Calculated properties

anatase-type zirconia, compare: structure; PBEsol; PBEsol band gap: 3.90 eV; vs expt.: ZrO2 (phase not stated): band gap 5.8 eV (gate oxide)
CdI [P-3m1, #164], compare: mixture; PBEsol; PBEsol band gap: 1.65 eV